Simulation summary

Crystal	System	Functional	dTS(C-N), breaking bond [Å]	Absolute value of the transition-state imaginary frequency, frozen slab [cm-1]	Bader charge on the adsorbate in the transition state (net) [e]	ZPE correction to the forward barrier [eV]
C–N cleavage step CN(ad) → C(ad) + N(ad) on Ru(0001) initially covered with 5.9 × 10¹⁴ N atoms per cm²	in-plane cell area 1.02 nm²	rev-vdW-DF2	1.89	537	-1.02	-0.06